PrCo2As2 in I4/mmm; r2SCAN meta-GGA; magnitude of CQ(As): 96.9 MHz; highest As NQR frequency: 48.5 MHz
Hf6NiBi2 intermetallic in P-62m, hexagonal; r2SCAN meta-GGA; magnitude of CQ(Bi): 18.9 MHz; highest Bi NQR frequency: 3.16 MHz
ordered K0.5Na1.5ThTe3 in C2/m, monoclinic; r²SCAN+rVV10; magnitude of CQ(Th): 649 MHz; highest Th NQR frequency: 179 MHz
Hf2RuSi2 in Immm; r2SCAN meta-GGA; magnitude of CQ(Ru): 35.4 MHz; highest Ru NQR frequency: 10.0 MHz; electric field gradient Vzz at Si: 2.56 ×10²¹ V/m²; silicon electric field gradient (EFG) asymmetry parameter: 0.99
Na3CaMgCr3Si8O24 in P2, monoclinic; r²SCAN+U; magnitude of CQ(Mg): 1.97 MHz; highest Mg NQR frequency: 0.577 MHz
HfPt9Zn2 in P4/mmm; r2SCAN meta-GGA; magnitude of CQ(Zn): 0.855 MHz; highest Zn NQR frequency: 0.257 MHz
KNa2Sn2Cl7 in Imm2; r²SCAN+rVV10; magnitude of CQ(Na): 0.672 MHz; highest Na NQR frequency: 0.348 MHz; electric field gradient Vzz at Sn: -8.14 ×10²¹ V/m²; tin electric field gradient (EFG) asymmetry parameter: 0.02
Sc2ZrPt3 in Cmmm; r2SCAN meta-GGA; magnitude of CQ(Zr): 4.80 MHz; highest Zr NQR frequency: 1.28 MHz